DFT results

With DFT-r2SCAN, we obtain for the (001) surface of SmOF (Pnma) (6.8 Å film) (remark: doubtful: the cell isn't fully relaxed) a largest local magnetic moment (spin contribution) of 4.915 μ_B. With DFT-r2SCAN, we obtain for monoclinic CdGa$_2$GeO$_6$ (C2/c, #15) a mean atomic volume of 12.8 Å³/atom. With DFT-r2SCAN, we obtain for a (001)-oriented surface of monoclinic CoPtSi$_2$ (P2$_1$, #4) (14.1-Å-thick slab) a density of electronic states g(E) within roughly 0.2 eV on either side of the Fermi level of 0.304 states/eV per atom. Calculations on V$_\text{Ni}$[0] (next to 2 Ni, 2 Pt and 8 Zn) in orthorhombic Ni$_3$PtZn$_4$ (Pmmm, #47) (supercell of 32 atoms) with DFT-PBEsol (remark: doubtful: the average over energy may be far from the value at the Fermi level itself, and can even change the other way) yield a density of electronic states g(E) within roughly 0.4 eV on either side of the Fermi level of 0.361 states/eV per atom. With HISS, we obtain for a (0001)-oriented surface of rhombohedral MgNiO$_3$ (R-3, #148) (9.0-Å-thick slab) a computed energy band gap of 3.93 eV. Calculations on H$_\text{i}$[0] in monoclinic FeNa$_4$O$_3$ (Cc, #9) (supercell of 48 atoms) with evGW0@r2SCAN yield a computed energy of the lowest unoccupied state relative to the highest occupied state of 1.267 eV. Calculations on a (11-20)-oriented surface of hexagonal AlC$_2$Mn$_4$Sn (P-6m2, #187) (5.9-Å-thick slab) with HISS (remark: not the ground state) yield a total magnetic moment per atom of 1.58 μB per atom. Calculations on a (110)-oriented surface of tetragonal Ga$_4$Ir$_3$Pt (P4/mmm, #123) (4.1-Å-thick slab) with DFT-HSE06 yield a computed energy band gap of 0.00 eV.